vdW-DF-C09 gives ordered Sc0.5In0.5N (R3m) ([11-20] axis strained uniaxially by +2.25%) a calculated VBM–CBM gap of 1.26 eV. DFT (PBEsol) predicts that zinc selenide (ZnSe) ((110)-plane biaxial strain: +2%) has a longitudinal sound speed in the polycrystalline material of 4.297 km/s, a transverse wave speed c_T in a polycrystalline solid of 2.334 km/s and a Debye temperature Θ_D from the average sound velocity of 273.1 K. In experiments on unstrained ZnSe (F-43m), the longitudinal speed of sound is 4.37 km/s, the transverse speed of sound is 2.46 km/s and the Debye temperature is 276 K.